Ac2MgTiO6 in R-3 | DFT-HSE06 | calculated band gap 4.9 eV
LiCa3SbO6 in R-3c, (10-11) surface | DFT-r2SCAN (remark: may be polar) | surface energy 1.3 J/m2